First-principles data

formula  symmetry  system  functional  work function [eV]
Ti$_4$SiC$_2$S  P$\bar{6}$m2, #187  (11$\bar{2}$0) facet, 4.6 Å slab  DFT-PBEsol  3.69